Calculated properties

| compound | symmetry | case | functional | γ_surf [J/m^2] |
|---|---|---|---|---|
| CSi7 | Cm, no. 8 | (010) surface plane, 5.4 Å thick film | PET-OMat-S (machine-learned potential) | 1.18 |